Computed values

PBEsol run on CsEuTe2 in P63/mmc, +2.4% uniaxial strain along [0001] finished: cell length a = 4.552 Å, c = 17.87 Å, ρ_calc = 5.594 g/cm³, mean NN distance = 3.310 Å, minimum distance from Cs to its nearest neighbors = 3.789 Å, maximum first-shell Cs–neighbour separation r_max = 3.789 Å
HSE06+D3 run on C₆H₁₈BGaO in P2₁/c, no. 14 finished: electron effective mass m* = 0.87 m_0
AM05 run on Ti4AgAl5 in P4/mmm, +2.4% uniaxial strain along [001] finished: density of states within about 0.2 eV of the Fermi energy = 0.756 states/eV per atom
LDA run on C24H14N2O2Se2 in P21/c (remark: doubtful) finished: harmonic average of the effective mass of holes over crystal directions = 2.525 m_0